Calculated properties

1. K2TeBr4I2 (#87): SOGGA11 harmonic average of the effective mass of holes over crystal directions 2.485 mₑ, polycrystalline shear modulus in the Voigt-Reuss-Hill approximation 3.41 GPa, E_VRH 9.03 GPa, elastic modulus C11 11.86 GPa, elastic modulus C12 4.67 GPa